Compound; Space group; Case; Theory; Remark; Relaxation volume in charge state 0 [Å3]; Minimum dE_f/dε over defect orientations for biaxial tensile strain in the (001) plane, charge state 0 [meV/%]; Largest (most positive or least negative) strain derivative of the formation energy among defect orientations, (001) biaxial tension, q = 0 [meV/%]; Strain derivative of the defect formation energy for uniaxial stress along [110] (tensile strain positive), charge state 0, minimum over defect orientations [meV/%]; Maximum ∂E_form/∂ε over orientations, uniaxial tension along [110] with lateral relaxation, charge state 0 [meV/%]
CaF2 (calcium fluoride); Fm-3m; (O(F) + O(F)) complex, most stable geometry for each charge state; DD-r2SCAN; not checked against measurements; 2.5; -137; 37; -80; 10